Calculations on a restructured amorphous SiO₂ surface bearing OH groups following uptake of 2.8 HF per nm² (1.45 nm² cell) with r2SCAN+rVV10 (remark: a rebuilt layer, which a real surface needn't reach; from a provisional projection; one patch of a glass that a learned potential made) yield an average O-Si back-bond ICOHP before surface modification (bonds that stay intact, surface O that receives 1 added H) of -8.92 eV and an ICOHP_avg,after of retained O–Si back bonds for surface O coordinated by 1 added H of -9.20 eV.